DFT results

| crystal | system | theory | remark | IR band intensity per simulation cell (sum over both field directions parallel to the surface) [km/mol] |
|---|---|---|---|---|
| α-cristobalite SiO2(101) with a single-silanol density of 4.9 nm⁻² | band of the Si-O stretch of OH bonded to Mg and Si (one mode per cell) at the reacting site after the step Mg-O-H* + Hf(NMe2)4 → Mg-O-Hf(NMe2)3* + HNMe2 (earlier: MgCp2 binds at O-H and loses Cp as CpH, then H2O replaces the grafted group's Cp with OH, releasing CpH), 1.6 nm² per periodic cell | PBEsol | not checked against measurements; the product may have lower forms; rough, from few k-points | 180 |